Simulation summary

r2SCAN gives L21 TiFe2Sn (110) (4.2 Å slab) (remark: doubtful) a magnetic moment per atom of 0.86 μB/atom.
PBE predicts that the (010) surface of SnSi5 (space group Imm2) (11.9 Å film, hydrogen-capped) has an ionization potential of 4.28 eV.